Calculated properties

Task: estimate the HSE06 ΔSCF on r2SCAN geometries result for a complex of a substitutional magnesium impurity and a substitutional nitrogen impurity in carbon (Fd$\bar{3}$m) (charge -1, atom: Mg with 1 N at 1.81 Å and 13 C at 1.83 to 2.58 Å, part of the defect) (remark: such values missed their lab check, which had only other elements; one k-point can split like atoms by about 0.3 eV; the frozen core may make Mg's shifts 10 to 20% too large).
Answer: Mg 2p binding energy minus that of magnesium substituting for carbon in charge state -2 1.64 eV

Task: estimate the HSE06 ΔSCF on r2SCAN geometries result for a complex of lithium incorporated on the magnesium sublattice and hydrogen in an interstitial position in magnesia (charge 0, atom: Mg with 1 H at 1.99 Å and 6 O at 1.99 to 2.24 Å, 2.0 Å from the defect) (remark: such values missed their lab check, which had only other elements; the frozen core may make Mg's shifts 10 to 20% too large).
Answer: Mg 2p XPS chemical shift relative to the defect-free host 0.24 eV

Task: estimate the HSE06 ΔSCF on r2SCAN geometries result for a complex of a carbon-on-silicon antisite defect and magnesium incorporated on the silicon sublattice in 4H-silicon carbide (P6$_{3}$mc) (4H polytype, charge -2, on the Si site with 4 C at 1.88 to 1.89 Å, atom: Mg with 4 C at 2.08 to 2.12 Å, part of the defect) (remark: such values missed their lab check, which had only other elements; the frozen core may make Mg's shifts 10 to 20% too large).
Answer: Mg 2p binding energy minus that of magnesium substituting for silicon in charge state -2 0.03 eV

Task: estimate the r2SCAN ΔSCF result for a complex of magnesium incorporated on the indium sublattice and molybdenum incorporated on the indium sublattice in cubic indium(III) oxide (charge +2, on the In site with 6 O at 2.18 Å and the In site with 6 O at 2.13 to 2.23 Å, atom: Mg with 6 O at 2.03 to 2.51 Å, part of the defect) (remark: such values missed their lab check, which had only other elements; the frozen core may make Mg's shifts 10 to 20% too large).
Answer: Mg 2p binding energy minus that of magnesium substituting for indium in charge state -1 1.28 eV, Mg 2p initial-state CLS vs. Mg_In (q = -1) 1.28 eV and final-state screening term in ΔE$_{B}$(Mg 2p) relative to Mg_In(q = -1) 0.00 eV

Q: What does r2SCAN ΔSCF give for a complex of germanium incorporated on the aluminum sublattice and magnesium incorporated on the aluminum sublattice in α-aluminum oxide (charge 0, atom: Mg with 6 O at 1.93 to 2.13 Å, part of the defect) (remark: such values missed their lab check, which had only other elements; the frozen core may make Mg's shifts 10 to 20% too large)?
A: The Mg 2p binding energy minus that of magnesium substituting for aluminum in charge state -1 is 0.59 eV, the Mg 2p initial-state CLS vs. Mg_Al (q = -1) is 0.59 eV and the final-state screening term in ΔE$_{B}$(Mg 2p) relative to Mg_Al(q = -1) is 0.00 eV.

Task: estimate the PBEsol ΔSCF on r2SCAN geometries result for a complex of magnesium incorporated on the zirconium sublattice and magnesium incorporated on the zirconium sublattice in monoclinic zirconium dioxide (charge -2, atom: Mg with 6 O at 2.06 to 2.34 Å, part of the defect) (remark: such values missed their lab check, which had only other elements; the frozen core may make Mg's shifts 10 to 20% too large).
Answer: Mg 2p binding energy minus that of magnesium substituting for zirconium in charge state -2 0.10 eV

Task: estimate the HSE06 ΔSCF on r2SCAN geometries result for a complex of magnesium incorporated on the indium sublattice and a missing phosphorus atom in indium(III) phosphide (charge 0, atom: Mg with 3 P at 2.45 to 2.46 Å, part of the defect) (remark: such values missed their lab check, which had only other elements; one k-point can split like atoms by about 0.3 eV; the frozen core may make Mg's shifts 10 to 20% too large).
Answer: Mg 2p binding energy minus that of magnesium substituting for indium in charge state -1 0.96 eV

Task: estimate the HSE06 ΔSCF on r2SCAN geometries result for a complex of magnesium incorporated on the hafnium sublattice and titanium incorporated on the hafnium sublattice in monoclinic hafnia (P2$_{1}$/c) (charge -2, atom: Mg with 7 O at 2.07 to 2.49 Å, part of the defect) (remark: such values missed their lab check, which had only other elements; the frozen core may make Mg's shifts 10 to 20% too large).
Answer: Mg 2p binding energy minus that of magnesium substituting for hafnium in charge state -2 0.18 eV

Task: estimate the r2SCAN ΔSCF result for a complex of fluorine incorporated on the oxygen sublattice and magnesium incorporated on the titanium sublattice in rutile titania (charge -1, atom: Mg with 1 F at 2.01 Å and 5 O at 2.02 to 2.04 Å, part of the defect) (remark: such values missed their lab check, which had only other elements; the frozen core may make Mg's shifts 10 to 20% too large).
Answer: Mg 2p binding energy minus that of magnesium substituting for titanium in charge state -2 0.18 eV, Mg 2p initial-state CLS vs. Mg_Ti (q = -2) 0.10 eV and final-state screening term in ΔE$_{B}$(Mg 2p) relative to Mg_Ti(q = -2) 0.08 eV